Calculations on C on O's site next to Hf on Zr's site in monoclinic ZrO2 in P21/c with r2SCAN (remark: C_O–Hf_Zr(+6) may not be converged; C_O(+6) may not be converged) yield an E<sub>b</sub> (energy released on pairing) for C<sub>O</sub>[+6] + Hf<sub>Zr</sub>[0] -> (C<sub>O</sub>–Hf<sub>Zr</sub>)[+6] of 0.07 eV. With PBE0, we obtain for Al on Zr's site next to Sc on Hf's site in HfZrO4 in Pc (an ordered alloy) (remark: the host may rearrange around Al_Zr–Sc_Hf(0); Al_Zr–Sc_Hf can rearrange into a lower defect) an E<sub>b</sub> (energy released on pairing) for Al<sub>Zr</sub>[0] + Sc<sub>Hf</sub>[0] -> (Al<sub>Zr</sub>–Sc<sub>Hf</sub>)[0] of 1.19 eV. With r2SCAN, we obtain for a defect pair of Ti on the Hf site and a missing Hf atom in hafnium oxide in Pca2<sub>1</sub>, #29 (remark: Ti_Hf–v_Hf(-6) may not be converged; Ti_Hf–v_Hf can rearrange into a lower defect; v_Hf(-4) may not be converged; v_Hf can rearrange into a lower defect) an E<sub>b</sub> (energy released on pairing) for Ti<sub>Hf</sub>[−2] + v<sub>Hf</sub>[−4] -> (Ti<sub>Hf</sub>–v<sub>Hf</sub>)[−6] of -0.94 eV. Calculations on Y on La's site next to a vacancy of La in hexagonal La2O3 in P-3m1 with HSE06 (remark: the host may rearrange around Y_La–v_La(-1); the host may rearrange around v_La(-1)) yield an E<sub>b</sub> (energy released on pairing) for Y<sub>La</sub>[0] + v<sub>La</sub>[−1] -> (Y<sub>La</sub>–v<sub>La</sub>)[−1] of 0.40 eV. With HSE06, we obtain for Ga on Al's site next to interstitial O in alpha-Al2O3 in R-3c (remark: some electrons of Ga_Al–O_i(-4) may be the host's own; Ga_Al–O_i(-4) may not be converged; some electrons of Ga_Al(-2) may be the host's own) an E<sub>b</sub> (energy released on pairing) for Fermi level at the conduction band minimum of 0.05 eV. With HSE06, we obtain for a defect pair of Si on the In site and a missing In atom in bixbyite indium oxide an E<sub>b</sub> (energy released on pairing) for Si<sub>In</sub>[+1] + v<sub>In</sub>[−3] -> (Si<sub>In</sub>–v<sub>In</sub>)[−2] of 1.71 eV. Calculations on a defect pair of C on the O site and Ti on the Ga site in beta-gallium oxide in C2/m, #12 with r2SCAN (remark: the host may rearrange around C_O(+2)) yield an E<sub>b</sub> (energy released on pairing) for C<sub>O</sub>[+2] + Ti<sub>Ga</sub>[+1] -> (C<sub>O</sub>–Ti<sub>Ga</sub>)[+3] of -0.68 eV. Calculations on a defect pair of Hf on the In site and Hf on the In site in IGZO in P2/m, #10 (modeled as an ordered alloy) with PBE0 yield an E<sub>b</sub> (energy released on pairing) for Hf<sub>In</sub>[+1] + Hf<sub>In</sub>[+1] -> (Hf<sub>In</sub>–Hf<sub>In</sub>)[+2] of 0.04 eV. Calculations on Ga on Si's site next to Zr on Si's site in alpha-quartz SiO2 in P3221 with HSE06 yield an E<sub>b</sub> (energy released on pairing) for Ga<sub>Si</sub>[0] + Zr<sub>Si</sub>[0] -> (Ga<sub>Si</sub>–Zr<sub>Si</sub>)[0] of 0.14 eV and an E<sub>b</sub> (energy released on pairing) for Ga<sub>Si</sub>[−1] + Zr<sub>Si</sub>[0] -> (Ga<sub>Si</sub>–Zr<sub>Si</sub>)[−1] of -0.13 eV. Calculations on a defect pair of Ge on the Si site and vanadium on the Si site in 4H-silicon carbide in P6<sub>3</sub>mc, #186 with HSE06 yield an E<sub>b</sub> (energy released on pairing) for Fermi level at the valence band maximum of 0.02 eV, an E<sub>b</sub> (energy released on pairing) for Fermi level in the middle of the gap of 0.01 eV, an E<sub>b</sub> (energy released on pairing) for Fermi level at the conduction band minimum of -0.03 eV and an E<sub>b</sub> (energy released on pairing) for neutral defects of 0.01 eV. With HSE06, we obtain for a defect pair of C on the N site and a missing Ga atom in wurtzite gallium nitride in P6<sub>3</sub>mc, #186 (remark: C_N–v_Ga(0) can rearrange into a lower defect; C_N–v_Ga can rearrange into a lower defect) an E<sub>b</sub> (energy released on pairing) for neutral defects of 2.85 eV. With PBE0, we obtain for N on O's site next to a vacancy of O in cubic Sc2O3 in Ia-3 an E<sub>b</sub> (energy released on pairing) for N<sub>O</sub>[+2] + v<sub>O</sub>[+2] -> (N<sub>O</sub>–v<sub>O</sub>)[+4] of -0.53 eV, an E<sub>b</sub> (energy released on pairing) for N<sub>O</sub>[0] + v<sub>O</sub>[+2] -> (N<sub>O</sub>–v<sub>O</sub>)[+2] of 0.29 eV, an E<sub>b</sub> (energy released on pairing) for N<sub>O</sub>[−1] + v<sub>O</sub>[+2] -> (N<sub>O</sub>–v<sub>O</sub>)[+1] of 0.85 eV, an E<sub>b</sub> (energy released on pairing) for N<sub>O</sub>[−1] + v<sub>O</sub>[+1] -> (N<sub>O</sub>–v<sub>O</sub>)[0] of 0.41 eV and an E<sub>b</sub> (energy released on pairing) for N<sub>O</sub>[−1] + v<sub>O</sub>[0] -> (N<sub>O</sub>–v<sub>O</sub>)[−1] of 0.07 eV. With r2SCAN, we obtain for a defect pair of a S substitutional and a Te substitutional in silicon-I an E<sub>b</sub> (energy released on pairing) for S<sub>Si</sub>[+1] + Te<sub>Si</sub>[+1] -> (S<sub>Si</sub>–Te<sub>Si</sub>)[+2] of 1.67 eV, an E<sub>b</sub> (energy released on pairing) for S<sub>Si</sub>[0] + Te<sub>Si</sub>[+1] -> (S<sub>Si</sub>–Te<sub>Si</sub>)[+1] of 1.78 eV and an E<sub>b</sub> (energy released on pairing) for S<sub>Si</sub>[0] + Te<sub>Si</sub>[0] -> (S<sub>Si</sub>–Te<sub>Si</sub>)[0] of 1.75 eV.